According to DFT (PBEsol), VTl2F6 [#225] (ε_[111] = +0.8%, uniaxial) (remark: without LO-TO splitting) has a highest-frequency Γ mode without LO–TO splitting of 580 cm-1.
At the r²SCAN+D3(BJ)-ATM level, Sr6S5Se [#12] (under biaxial strain of +2.25% in the (001) plane, other dimensions fixed) shows a strain-induced change in total energy of 10.31 meV/atom and a half-trace of the in-plane stress tensor (compression negative) of 2.525 GPa.
At the r²SCAN+rVV10 level, AgSbSe [#31] (remark: doubtful: it includes the strain energy of another functional's geometry) shows an E_f of -0.06 eV/atom.
At the DFT (PBEsol) level, AlLaCO [#166] shows a mean atomic volume of 15.1 Å³ per atom.